Simulation summary

Task: estimate the QSGW result for pyrite-type osmium ditelluride.
Answer: minimum direct band gap (QSGW) 0.87 eV

Task: estimate the QSGW result for wurtzite boron arsenide [P6$_3$mc, hexagonal].
Answer: minimum direct band gap (QSGW) 3.52 eV
As measured, BAs (F-43m) has a smallest direct gap of 4.12 eV (298 K, ellipsometry).

Task: estimate the QSGW result for GeSi$_5$ [I$\bar{4}$m2, tetragonal].
Answer: minimum direct band gap (QSGW) 1.48 eV